Calculated properties

CsZnAs (P-6m2, #187) by PBEsol+D3(BJ) => mean electron effective mass 0.07 m_e
Y2InSbTe6 (Cm) by r²SCAN => mean electron effective mass 0.36 m_e
CsNaZnS2 (I-4m2, #119) by r²SCAN => mean electron effective mass 0.28 m_e
TiPt2S3Se3 (Cm, #8) by HSE06+D3(BJ) (remark: doubtful) => mean electron effective mass 0.60 m_e
InMoO4F (C2/m) by r²SCAN => mean electron effective mass 2.60 m_e
Mg2BeSe3 (Cc, #9) by r²SCAN+D3(BJ)-ATM => mean electron effective mass 0.39 m_e
Sc2Hf2O7 (C2/m, #12) by r²SCAN (remark: doubtful) => mean electron effective mass 1.97 m_e
OsSb4 (C2221, #20) by r²SCAN => mean electron effective mass 0.56 m_e
RbScTe2 (P-3m1, #164) by r²SCAN => mean electron effective mass 0.75 m_e
ScGaAlN3 (I4mm) by r²SCAN (remark: doubtful) => mean electron effective mass 0.31 m_e
Au3VTe4 (P-43m, #215) by HISS => mean electron effective mass 1.08 m_e
Li2TlPO4 (I-42m, #121) by HISS+SOC => mean electron effective mass 0.81 m_e